First-principles data

Crystal; Case; Theory; Remark; Intrinsic-atomic-orbital (IAO) charge of Hf (ground state) [e]
HfO2/SiO2 gate stack on Si(001); "Hf atom (bonded to 5 O at 1.97 to 2.28 Å; 2.8 Å from the defect's centre; 0.8 Å into the amorphous SiO2 from the SiO2/HfO2 interface nearest the channel's upper face) at an O vacancy (charge 0; 0.5 Å into the amorphous SiO2 from the SiO2/HfO2 interface nearest the channel's upper face) in a stack"; HSE06 hybrid DFT; one small model of the interface; 1.70